DFT results

| formula | symmetry | case | method | remark | result | observed |
|---|---|---|---|---|---|---|
| orthorhombic LaAu | Cmcm, orthorhombic | under 1 GPa | PBE | - | density of states within about 0.2 eV of the Fermi level 0.716 states/eV per atom; mean Fermi velocity 4.430 10⁵ m/s | - |
| orthorhombic TiTaGe2 | Pmm2, orthorhombic | - | PBEsol | - | density of states within about 0.2 eV of the Fermi level 0.449 states/eV per atom; mean Fermi velocity 5.755 10⁵ m/s; shear modulus (Hill average) 68.33 GPa; Young's modulus (Hill average) 179.4 GPa; Poisson's ratio (Hill average) 0.312; longitudinal speed of sound in a polycrystal 5.093 km/s | - |
| rock-salt TiC | Fm-3m | - | PBEsol | - | density of states within about 0.2 eV of the Fermi level 0.150 states/eV per atom; mean Fermi velocity 5.629 10⁵ m/s; shear modulus (Hill average) 191.3 GPa; Young's modulus (Hill average) 464.0 GPa; elastic constant C11 559.9 GPa; elastic constant C12 123.3 GPa | shear modulus = 182 GPa (cubic, polycrystal, 293 K), Young's modulus = 451 GPa (NaCl type, 298 K), C11 = 500 GPa (cubic, single crystal, 298 K), C12 = 110 GPa (single crystal) |
| rhombohedral NiAgCu2 | R-3m, rhombohedral | - | WC | - | density of states within about 0.2 eV of the Fermi level 0.548 states/eV per atom; mean Fermi velocity 5.318 10⁵ m/s; largest spin moment on one atom 0.000 μB | - |
| TaGe | F-43m | at 4 GPa | PBEsol | - | density of states within about 0.2 eV of the Fermi level 0.783 states/eV per atom; mean Fermi velocity 3.989 10⁵ m/s | - |
| trigonal Ti3Se4Te2 | P-3m1, trigonal | - | PBE | - | density of states within about 0.2 eV of the Fermi level 0.398 states/eV per atom | - |
| cubic tantalum carbide | F-43m, cubic | under 3 GPa | PW91 | - | density of states within about 0.2 eV of the Fermi level 0.355 states/eV per atom; mean Fermi velocity 7.004 10⁵ m/s | - |
| hexagonal Hf3Ru3As2P | P-6, hexagonal | +3% equibiaxial strain in (11-20) | PBE | - | density of states within about 0.2 eV of the Fermi level 0.532 states/eV per atom | - |
| trigonal AuBiSe2 | P3m1, trigonal | - | RPBE | - | density of states within about 0.2 eV of the Fermi level 0.259 states/eV per atom; mean Fermi velocity 4.477 10⁵ m/s | - |
| beta′-AuZn | - | - | PBE+SOC | - | density of states within about 0.2 eV of the Fermi level 0.236 states/eV per atom; mean Fermi velocity 14.28 10⁵ m/s | - |
| hexagonal Pt3Zn3Sn2 | P-6m2, hexagonal | +1.5% equibiaxial strain in (0001) | PBEsol | doubtful | density of states within about 0.2 eV of the Fermi level 0.370 states/eV per atom | - |
| tetragonal lutetium nickel borocarbide | I4/mmm, tetragonal | under 2 GPa | PBE | - | density of states within about 0.2 eV of the Fermi level 0.491 states/eV per atom | - |
| hcp technetium | - | - | vdW-DF-cx | - | density of states within about 0.2 eV of the Fermi level 0.977 states/eV per atom; mean Fermi velocity 5.201 10⁵ m/s | - |
| orthorhombic HfNbSiGe | Pmm2, orthorhombic | - | PBEsol | - | density of states within about 0.2 eV of the Fermi level 0.482 states/eV per atom | - |
| Al3Sn | P63/mmc | on the lattice of Ti3Sn | rSCAN | - | density of states within about 0.2 eV of the Fermi level 0.419 states/eV per atom | - |
| TiFeH2 | Pmma | - | PW91 | - | density of states within about 0.2 eV of the Fermi level 0.714 states/eV per atom; spin polarisation near the Fermi level -12.71 %; largest spin moment on one atom 0.970 μB | - |
| tetragonal Na2ScBiSb | P4/nmm, tetragonal | under 1.5 GPa | LDA | - | density of states within about 0.2 eV of the Fermi level 0.847 states/eV per atom | - |
| tetragonal SrMnSi | P4/nmm, tetragonal | same cell size and shape as CaMnSi | PBEsol | - | density of states within about 0.2 eV of the Fermi level 0.915 states/eV per atom; spin polarisation near the Fermi level -19.15 %; largest spin moment on one atom 1.803 μB | - |
| hexagonal NiCo2SiGe | P-6m2, hexagonal | -3% equibiaxial strain in (0001) | LDA | - | density of states within about 0.2 eV of the Fermi level 0.758 states/eV per atom | - |
| orthorhombic AgGaOS | Pmm2, orthorhombic | -2.4% equibiaxial strain in (010) | PW91 | - | density of states within about 0.2 eV of the Fermi level 0.135 states/eV per atom; energy relative to the unstrained cell 9.572 meV/atom; mean in-plane stress, positive in tension -3.596 GPa | - |
| tetragonal Ni6SbSe2 | I4mm, tetragonal | - | r2SCAN | - | density of states within about 0.2 eV of the Fermi level 0.721 states/eV per atom | - |
| rhombohedral TiMo | R-3m, rhombohedral | - | WC | - | density of states within about 0.2 eV of the Fermi level 1.290 states/eV per atom; mean Fermi velocity 4.015 10⁵ m/s | - |
| trigonal AlBNAs | P3m1, trigonal | same cell size and shape as AlBNP | rev-vdW-DF2 | - | density of states within about 0.2 eV of the Fermi level 0.172 states/eV per atom | - |
| orthorhombic La2CdGa | Amm2, orthorhombic | - | PBEsol | - | density of states within about 0.2 eV of the Fermi level 1.039 states/eV per atom; mean Fermi velocity 2.466 10⁵ m/s | - |